DFT-LDA predicts that ZrCo$_2$Si$_2$ (I4/mmm) has a DOS within ~0.2 eV of E$_F$ of 0.502 states/eV per atom.
GGA-PBEsol predicts that a MoTaN$_2$(10$\bar{1}$0) slab (P$\bar{3}$m1) (9.9 Å thick layer) has a DOS within ~0.2 eV of E$_F$ of 0.406 states/eV per atom.
GGA-PBEsol predicts that a B20-type manganese monogermanide(001) slab (4.8 Å thick layer) has a DOS within ~0.2 eV of E$_F$ of 0.704 states/eV per atom, an electron spin polarization in an energy window around E$_F$ of -24.63 % and a largest on-site spin moment of 2.894 Bohr magnetons.
GGA-PBEsol gives a FeMo(010) slab (Cmme) (4.2 Å thick layer) a DOS within ~0.2 eV of E$_F$ of 1.098 states/eV per atom, an electron spin polarization in an energy window around E$_F$ of -27.66 % and a largest on-site spin moment of 2.386 Bohr magnetons.